DFT results

crystal, space group, theory, current-weighted average electron MFP ⟨ℓ⟩ at 300 K [nm], net majority-spin polarisation of the electric current [%]
CsCl-type GdCd, "Pm-3m, #221", DFT (PBEsol), 5.4, -38